ScMgPt₂ (P4/mmm) by r2SCAN => imaginary part of the interband dielectric function at 3 eV 8.4, imaginary part of the interband dielectric function at 5 eV 10
Ti3PdC (I4/mcm) by r2SCAN => imaginary part of the interband dielectric function at 3 eV 14, imaginary part of the interband dielectric function at 5 eV 10
NiRhPt₂ (I4/mmm) by r2SCAN => imaginary part of the interband dielectric function at 0.5 eV 122, imaginary part of the interband dielectric function at 0.75 eV 91, imaginary part of the interband dielectric function at 1 eV 72, imaginary part of the interband dielectric function at 1.25 eV 58, imaginary part of the interband dielectric function at 1.5 eV 45, imaginary part of the interband dielectric function at 2 eV 31
YRhCu4 (F-43m) by r2SCAN => imaginary part of the interband dielectric function at 0.5 eV 89, imaginary part of the interband dielectric function at 0.75 eV 46, imaginary part of the interband dielectric function at 1 eV 21, imaginary part of the interband dielectric function at 1.25 eV 43, imaginary part of the interband dielectric function at 1.5 eV 44, imaginary part of the interband dielectric function at 2 eV 20